Simulation summary

| Compound | Method | Remark | ΔH_298K for the reaction [kJ/mol] |
|---|---|---|---|
| gas-phase reaction AlH3(NEtMe2) + NH3 → AlH2(NH2)(NEtMe2) + H2 | CCSD(T)//PBE0-D3(BJ) | not checked against measurements | -66.9 |